Computed values

crystal; symmetry; system; functional; enthalpy relative to the P6/mmm phase [meV atom⁻¹]
alpha-Ti; P63/mmc; at 2 GPa; GFN1-xTB (tight binding); -152.3